Simulation summary

HSE06-D3(BJ)//r2SCAN+rVV10 predicts that the etch step (*CH2)Si(CH3)3 + HF(g) → *CH3 + SiF(CH3)3(g) (HF breaking the last Si-C back bond) on α-cristobalite SiO2(101) slab terminated by 4.9 single Si–OH groups per nm² of surface (1.63 nm² cell) has a bottom of the slab's unoccupied states relative to vacuum at the end of the step, with any evolved gas removed of -1.33 eV.